First-principles data

[r²SCAN] Sc8PtCu2 intermetallic [C2/m, no. 12]: shortest Sc–Cu bond length = 2.55 Å, shortest Sc–Pt bond length = 2.75 Å
[r2SCAN+rVV10] C4H10Cl4S2Te [P21]: shortest C–H bond length = 1.09 Å, shortest C–S bond length = 1.80 Å, shortest Te–Cl bond length = 2.46 Å
[r²SCAN] orthorhombic lithium copper vanadate: shortest V–O bond length = 1.67 Å, shortest Cu–O bond length = 1.96 Å, shortest Li–O bond length = 2.08 Å
[r2SCAN+rVV10] Zn2AsBr [I-42d, no. 122]: shortest Zn–As bond length = 2.35 Å, shortest Zn–Br bond length = 2.70 Å
[r2SCAN+rVV10] La4SnAs2Te [P2/m, no. 10]: shortest La–As bond length = 3.07 Å, shortest La–Sn bond length = 3.23 Å, shortest La–Te bond length = 3.26 Å
[r²SCAN] CuGeAs2 [I-42d, no. 122]: shortest Cu–As bond length = 2.35 Å, shortest Ge–As bond length = 2.45 Å
[r2SCAN+rVV10] potassium tetrachlorogallate (KGaCl4) [Pnma, no. 62]: shortest Ga–Cl bond length = 2.18 Å, shortest K–Cl bond length = 3.18 Å
[r2SCAN+rVV10] C10H10BiBr5N2 [P-1, no. 2]: shortest N–H bond length = 1.03 Å, shortest H–C bond length = 1.08 Å, shortest C–C distance = 1.37 Å, shortest H–Br bond length = 2.60 Å, shortest Bi–Br bond length = 2.75 Å
[r²SCAN] Ni5Ga3Ge2 (nickel gallium germanide) [Cmcm, no. 63]: shortest Ni–Ga bond length = 2.39 Å, shortest Ni–Ge bond length = 2.41 Å
[r2SCAN+rVV10] Fr2Hg3Cl8 (francium mercury chloride) [Cm, no. 8]: shortest Hg–Cl bond length = 2.36 Å, shortest Fr–Cl bond length = 3.49 Å
[r2SCAN+U] CaCuCmO3Cl [P4/nmm, no. 129]: shortest Cu–O bond length = 1.95 Å, shortest Cm–O bond length = 2.31 Å, shortest Ca–O bond length = 2.46 Å, shortest Cu–Cl bond length = 2.70 Å
[r2SCAN+rVV10] BaGeTe3 [C2/m, no. 12]: shortest Ge–Te bond length = 2.55 Å, shortest Ba–Te bond length = 3.55 Å